Computed values

Calculations on Sr2Ga2Al2TeS7 (space group #8) ([100] axis strained uniaxially by -1.2%) with PET-OMAD-S (machine-learned potential) yield a cell volume per atom of 23.7 Å³/atom.
Calculations on MoPAs (space group #36) with HSE06 hybrid DFT yield a cell volume per atom of 15.5 Å³/atom.
Calculations on Sr2LuAsO6 (space group Fm-3m) with BLYP yield a cell volume per atom of 13.5 Å³/atom.
With DFT (PBEsol), we obtain for Sr3Ag2Mg2P4 (space group P-3m1) (-1% biaxial strain in the (10-10) plane) a cell volume per atom of 22.3 Å³/atom.